crystal  space group  theory  remark  energy of mixing ΔE_mix (reference states: BaPb2 and CaPb2, both in space group Pnma) [meV/atom]
ordered Ba0.125Ca0.875Pb2  Pm  DFT (r2SCAN)  doubtful: the cell and its end members may not have kept one structure  11.98